DFT results

Compound, Space group, System, Functional, Remark, Result
bixbyite In2O3, -, "O_i center, charge -2, C3 symmetry, local vibrational mode: the 3rd highest of 3, 2-fold degenerate", r2SCAN, "its lab check passed, but had no case like this; less sure, as it changed much in a smaller cell; may lie within the host's longitudinal optical band", harmonic wavenumber shift Δν on substituting ¹⁸O for ¹⁶O at the defect's oxygen site -4.3 cm-1
zinc-blende InP, F-43m, "Si on In's site next to interstitial H, charge 0, C3v symmetry, local vibrational mode: the highest of 7, mainly a stretch of Si-H", r2SCAN, -, H→D isotope shift of the defect's harmonic vibrational frequency -541.1 cm-1; harmonic H/D frequency ratio with the defect's H replaced by D 1.394; ²⁸Si→³⁰Si isotope shift of the harmonic frequency for the defect's Si atom -1.8 cm-1
tetragonal SrTiO3, "I4/mcm, tetragonal", "(Mg_Ti + H_i) complex, charge -1, Cs symmetry, local vibrational mode: the 2nd highest of 3, a bend or wag of H across its bond to O", r2SCAN, the perfect host has unstable modes in r2SCAN, ²⁴Mg → ²⁶Mg isotope shift of the harmonic frequency (defect Mg atom substituted) -1.2 cm-1
zinc-blende GaP, F-43m, "Cd on Ga's site next to N on P's site, charge -1, C3v symmetry, local vibrational mode: the 2nd highest of 2", r2SCAN, -, harmonic ¹⁴N → ¹⁵N isotope shift for the defect N atom -12.0 cm-1